Benchmark for LiMnF4 (P21/c)

Curie-Weiss temperature: calculated: r²SCAN+U 8.9 K | expt.: -10 K (approximate value, sample not quite pure)